Simulation summary

monoclinic CsPbCuF₆ (space group C2/m, No. 12) | r2SCAN+U | net magnetic moment μ 0.00 μB/atom